Calculated properties

With r²SCAN+rVV10, we obtain for tetragonal Bi3O4F2 (space group P42/mnm, tetragonal) an atomic volume of 17.0 Å3/atom.

Calculations on orthorhombic Mg2HgS3 (space group Fdd2, orthorhombic) with phonons at Γ and the response to a field (r²SCAN) yield an εs (AMSET input) of 9.4 and an effective phonon energy for polar optical scattering of 29 meV.

Calculations on tetragonal RuRh3In4 (space group P4/mmm, tetragonal) (spin-orbit: if heavy) with phonons alone in r²SCAN, at 300 K yield a phonon-limited electrical resistivity at room temperature (r2SCAN, including any spin-orbit correction) of 3.94 μΩ·cm and an electron λ_mfp (300 K, r2SCAN, any SOC correction applied) of 61.9 nm.

Calculations on monoclinic tristrontium tungstate (Sr3WO6) (space group P21/c, monoclinic) (temperature: 300) with HSE06 yield a lattice part of the thermal conductivity parallel to c at room temperature (Boltzmann transport theory, HSE06 hybrid DFT) of 1.14 W/(m·K).

Calculations on hexagonal Lu3Sc2Ge3 (space group P63/mcm, hexagonal) with PBEsol yield a density of 8.25 g/cm3, a decomposition energy ΔEd (compound minus competing phases) of -7 meV/atom and an electronic DOS g(EF) of 0.56 per eV per atom.

Calculations on zinc-blende GaN (space group F-43m) with Meep, on r²SCAN with the gap of HSE06 yield a zone efficiency of a planar lens at 532 nm of 47 %.

Calculations on the (1 1 0) orthorhombic BaOs2Si2 surface (space group Fddd, orthorhombic) with r2SCAN yield a workfunction of 3.90 eV.

Calculations on BiRhS (space group P213) (temperature: 300) with r²SCAN+rVV10 yield a largest principal value of the r2SCAN BTE lattice thermal conductivity tensor at room temperature of 29.63 W/(m·K), an average lattice thermal conductivity κL at room temperature without isotope scattering (Boltzmann transport equation, r2SCAN) of 29.67 W/(m·K), a 4-phonon to total scattering rate ratio for heat-carrying modes (phonon BTE, r2SCAN, 300 K) of 6.0 %, a phonon mean free path at 50% cumulative lattice thermal conductivity at room temperature (BTE, r2SCAN) of 460.0 nm, a lattice thermal conductivity κa at room temperature from r2SCAN BTE calculations of 29.63 W/(m·K) and a b-axis lattice thermal conductivity at room temperature from the Boltzmann transport equation with r2SCAN of 29.63 W/(m·K).